{"formula": "tetragonal La2Rh5Zn2Sn", "sg": "P4/mbm", "xc": "DFT-r2SCAN", "mean Bader charge (La) [e]": 1.47, "mean Bader charge (Rh) [e]": -0.72, "mean Bader charge (Zn) [e]": 0.13, "mean Bader charge (Sn) [e]": 0.40}
{"formula": "orthorhombic Sc6Co2Ge", "sg": "Immm", "xc": "DFT-r2SCAN", "electrons outside the atoms per formula unit": 0.39}